Computed values

r²SCAN+rVV10 run on adsorbed Au monomer on fully Cl-capped Si(111) (one Cl per topmost Si) (remark: the adatom is metastable, as it's lower once it enters or rearranges the surface; may depend on the cell and k-mesh) finished: nearest-neighbor Si distance at the lowest-energy site = 2.49 Å, height h at the preferred adsorption site, above the top atom of the clean surface = -0.66 Å, Bader charge at the most stable site = -0.19 e, magnitude of the adatom's Hirshfeld magnetic moment (spin only) at the lowest-energy site = 0.00 Bohr magnetons